Relaxed structures from a DFT study of the gas-phase ligand exchange Pt(CH3)2(cod) + SiH(CH3)3 → PtH(CH3)(cod) + Si(CH3)4; cod: 1,5-cyclooctadiene

They can include metastable forms and fragments. Learned potentials proposed many of the starting structures.

An intermediate (13 C, 28 H, 1 Pt and 1 Si atoms, singlet), relaxed in ωB97X-D3(BJ):
43
pbc="F F F"
Pt -0.34 0.346 -0.163
C 1.34 1.621 -0.627
H 1.065 2.674 -0.446
H 1.598 1.551 -1.695
H 2.264 1.416 -0.065
C -1.428 1.597 -1.409
H -2.131 1.071 -2.07
H -2.024 2.255 -0.755
H -0.774 2.227 -2.027
C -1.555 1.025 1.984
H -2.516 1.289 1.534
C -0.516 1.887 1.822
H -0.703 2.813 1.269
C 0.844 1.765 2.473
H 0.791 2.16 3.505
H 1.528 2.43 1.93
C 1.443 0.344 2.501
H 1.138 -0.181 3.419
H 2.537 0.439 2.571
C 1.126 -0.555 1.309
H 1.98 -0.818 0.683
C 0.018 -1.389 1.231
H 0.094 -2.256 0.567
C -1.086 -1.5 2.264
H -0.76 -2.2 3.056
H -1.95 -1.968 1.772
C -1.532 -0.174 2.911
H -0.891 0.061 3.773
H -2.544 -0.315 3.322
C 0.205 0.076 -3.673
H 0.556 -0.605 -4.467
H 0.882 0.942 -3.648
H -0.796 0.433 -3.956
Si 0.178 -0.879 -2.058
H -1.709 -0.505 -0.18
C -1.042 -2.287 -2.3
H -2.054 -1.889 -2.479
H -0.756 -2.905 -3.168
H -1.093 -2.939 -1.415
C 1.886 -1.641 -1.845
H 2.151 -2.199 -2.759
H 1.927 -2.35 -1.004
H 2.653 -0.868 -1.685
